Formula  System  Theory  Remark  Initial-state O 1s binding-energy shift (relative to its element's mean in the defect-free film) [eV]  Initial-state O 1s binding-energy shift (relative to the same atom without the defect) [eV]
InGaZnO4 quenched into the amorphous state at 3 K ps⁻¹  O atom (of a hydroxyl; neighbours Zn at 2.04 Å (which has 5 O), Ga at 2.06 Å (5 O), Zn at 2.15 Å (6 O); H at 0.972 Å; 0.97 Å from the defect) at interstitial H (charge -1; as a hydroxyl; nearest metals Zn at 2.5 Å, Zn at 2.6 Å, Ga at 2.7 Å, Zn at 2.8 Å and Ga at 3.2 Å)  DFT (r2SCAN)  not checked against measurements; a learned potential made the glass; metals trap two of the electrons, and in HSE06 such forms are almost never as stable as charge +1; includes a lasting rearrangement of the glass; without the cell's charged background, about 0.2 eV higher per unit of positive charge; with the core hole its sign may differ  0.72  0.41